Computed values

Formula, System, Method, Remark, Result
breaking of the silicon-silicon bond in SiH(SiH3)2-SiH3 (a molecular model of silicon) by the F⁻ ion in water, "plus 4 explicit H2O, etchant conc. 1 M, proceeding associatively", ωB97M-V/SMD//B3LYP-D4, this method missed its lab check, Gibbs free energy of activation ΔG‡ at 25 °C for the greatest climb from the reactants or any previously reached minimum 105.6 kJ mol⁻¹; common logarithm of the transition-state theory (TST) rate per bond per second in 1 molar etchant at 25 °C -5.7; log10 of the dilute-limit bimolecular TST rate constant per bond in M⁻¹ s⁻¹ at 25 °C -5.7
Ga-Zn-O in the amorphous phase (Ga:Zn at. ratio 1:2), "O atom (bonded to 3 Ga; 2.96 Å from the defect) at an O vacancy with one H 3.8 Å away (charge -1; as H on metal; the missing O was bonded to 2 Ga and 1 Zn; the metals nearest to the vacant site are Zn at 1.7 Å, Ga at 1.8 Å, Zn at 2.1 Å, Zn at 2.4 Å and Zn at 2.8 Å)", r²SCAN, "such values missed their lab check; a learned potential made the glass; metals trap two of the electrons, and in HSE06 such forms are almost never as stable as charge +1", ¹⁷O QCC (C_Q) 6.01 MHz; asymmetry parameter of the nuclear quadrupole interaction 0.43
SiMe2Cl2 adsorbed on bare monoclinic ZrO2(-111), "coverage 0.75 per nm², reacted: split into SiC2H6Cl (on O and Zr) and Cl (on Zr), 1 Si-Cl bond opened", ωB97M-V//r2SCAN+rVV10, not checked against measurements; other products may be lower, energy change on reactive adsorption of the gas-phase molecule (negative if exothermic) -2.99 eV
gaseous AlHMeCl, name: chlorohydrido(methyl)aluminium, G0W0@ωB97X-D3(BJ)//ωB97X-D3(BJ), -, "ionization energy of occupied level 1, counted from the highest, degenerate levels grouped 10.9 eV"